Simulation summary

Task: estimate the r²SCAN on r²SCAN+rVV10 geometries result for an Al atom (bonded to O and 2 C, and to N of the surface) of intact adsorbed AlMe2(OiPr) on TiN(111), with a full layer of NH in the places of the next N (coverage 1.08 per nm²) (remark: an idealized termination; the hole is probably overscreened in this small cell).
Answer: Al Bader charge (core-hole state, incl. hole charge) 2.55 e and change in adsorbate Bader electron population from the ground state to the core-hole state (overestimates electron transfer) 0.37

Q: What does DFT (r2SCAN) give for the (C_O–Si_Al) defect complex in α-Al₂O₃ (No. 167) (charge -3, atom: Al with 5 O at 1.77 to 2.22 Å and 1 C at 1.89 Å, 1.9 Å from the defect)?
A: The ground-state partial charge on aluminum from Bader analysis is 2.47 e and the Bader charge difference Δq of Al (defective minus pristine crystal) is -0.04 e.

Task: estimate the DFT (r2SCAN) result for the (Al_Zr–F_O) defect complex in ordered Hf₀.₅Zr₀.₅O₂ (No. 7) (polar orthorhombic phase, Hf and Zr in alternate (001) planes, charge -2, on the O site with 2 Zr at 2.04 to 2.16 Å and 1 Hf at 2.13 Å, atom: Al with 5 O at 1.90 to 1.99 Å and 1 F at 1.92 Å, part of the defect).
Answer: ground-state partial charge on aluminum from Bader analysis 2.53 e

Task: estimate the r²SCAN on r²SCAN+rVV10 geometries result for a surface Al atom (bonded to 3 N and F; 1.8 Å below the adsorbate-free surface's top heavy atom; one of 2 alike) beside intact adsorbed NH3 on (0001) surface of AlN with three fluorine atoms for every four outermost aluminum atoms (adsorbate coverage of 1.00 per nm²) (remark: the slab has an unscreened polarization field; a bond of the surface opens).
Answer: initial-state Bader charge of Al (no core hole) 2.42 e, Al Bader charge (core-hole state, incl. hole charge) 2.68 e and CLS_max − CLS_min for Al 2p3/2 over like atoms (initial state) 0.14 eV

Q: What does DFT (r2SCAN) give for the (Al_La–F_O) defect complex in hexagonal La₂O₃ (No. 164) (charge +1, on the O site with 6 La at 2.73 Å, atom: Al with 4 O at 1.80 to 1.81 Å, part of the defect)?
A: The ground-state partial charge on aluminum from Bader analysis is 2.45 e.